DFT results

BiSb3Sn4O14 (space group R-3m); DFT (PBE); lattice constant a 7.537 Å; lattice constant c 18.46 Å; density 6.982 g/cm³; mean distance to the nearest neighbour 2.144 Å
nevskite (bismuth monoselenide), -2.4% biaxial strain in the (0001) plane; PBE+D3(BJ); lattice constant a 4.119 Å; lattice constant c 23.27 Å; density 8.392 g/cm³; mean distance to the nearest neighbour 2.916 Å; shortest distance from Bi to its first shell of neighbours 2.849 Å; longest distance from Bi to its first shell of neighbours 3.417 Å; vs experiment: unstrained BiSe (P-3m1): a = 5.99 Å (298 K); unstrained BiSe (hexagonal, P-3m1): density 8.4 g/cm³
LaScAl2O6 (space group Imm2), at 1.5 GPa; DFT (PBEsol); lattice constant a 5.278 Å; lattice constant b 7.377 Å; lattice constant c 5.206 Å; density 5.470 g/cm³; mean distance to the nearest neighbour 1.953 Å; shortest distance from O to its first shell of neighbours 1.868 Å
Rb4K2Mn2O5 (space group P4_2/mnm); PBE+U; lattice constant a 6.980 Å; lattice constant c 12.67 Å
Fe4Co2PtNi (space group C2/m); DFT (PBE); lattice constant a 8.925 Å; lattice constant b 5.134 Å; lattice constant c 4.449 Å; density 10.25 g/cm³; mean distance to the nearest neighbour 2.534 Å; β of the conventional cell 108.9 °
FeSn3O2F10 (space group C2/m); PBE+U; lattice constant a 8.988 Å; lattice constant b 6.655 Å; lattice constant c 7.969 Å; β of the conventional cell 114.7 °
In2Ga6Te3Se5 (space group P3m1), at 2 GPa; r2SCAN+D3(BJ); lattice constant a 3.895 Å; lattice constant c 32.05 Å; density 5.622 g/cm³; mean distance to the nearest neighbour 2.510 Å; shortest distance from Se to its first shell of neighbours 2.491 Å; longest distance from Se to its first shell of neighbours 2.610 Å
In3NAsSb (space group P3m1), at 1 GPa; DFT (PBEsol); lattice constant a 4.078 Å; lattice constant c 20.79 Å; density 6.156 g/cm³; mean distance to the nearest neighbour 2.436 Å; shortest distance from As to its first shell of neighbours 2.553 Å; longest distance from As to its first shell of neighbours 2.595 Å
Pt5CoSi2Ge (space group Pm); DFT (PBEsol); lattice constant a 6.316 Å; lattice constant b 3.599 Å; lattice constant c 6.376 Å; density 15.26 g/cm³; mean distance to the nearest neighbour 2.391 Å; β of the conventional cell 119.1 °
Fe3Co2Ni (space group Cmmm), -1% biaxial strain in the (001) plane; DFT (PBE); lattice constant a 3.861 Å; lattice constant b 11.59 Å; lattice constant c 3.068 Å; density 8.320 g/cm³; mean distance to the nearest neighbour 2.456 Å; shortest distance from Fe to its first shell of neighbours 2.446 Å
GaAlCO (space group P3m1), +3.6% uniaxial strain along [0001]; DFT (PBEsol); lattice constant a 3.258 Å; lattice constant c 5.206 Å; density 4.327 g/cm³; mean distance to the nearest neighbour 1.937 Å; shortest distance from C to its first shell of neighbours 1.922 Å; longest distance from C to its first shell of neighbours 1.944 Å
beta-tin nitride; DFT (PBEsol); lattice constant a 8.831 Å; lattice constant c 3.435 Å; density 5.899 g/cm³; mean distance to the nearest neighbour 2.030 Å; shortest distance from Sn to its first shell of neighbours 2.024 Å; longest distance from Sn to its first shell of neighbours 2.063 Å; vs experiment: Sn3N4 (γ, spinel, Fd-3m): density 7.42 g/cm³